DFT results

According to r²SCAN+SOC, a TiZnGa(112̄0) slab in #187 (4.2 Å thick film) has an E_vac − E_F of 4.74 eV. According to PBEsol, a Heusler HoAu₂In(110) slab (4.9 Å thick film) has an E_vac − E_F of 3.58 eV. At the r²SCAN level, a Sc₆Se₂S₃(010) slab in #12 (5.5 Å thick film) shows an E_vac − E_F of 3.38 eV. According to r²SCAN+D3(BJ), the (100) surface of Ba2Y2Ge2O in I4/mmm (11.6 Å film) has an E_vac − E_F of 2.89 eV.